Computed values

rMS-RPBEl predicts that a neutral Ca-on-Y antisite in Ba2CaYTe4 (space group P2/m) (32-atom cell, from the pure elements) (remark: doubtful: it includes the strain energy of another functional's geometry) has a defect formation enthalpy ΔH_f of -0.64 eV.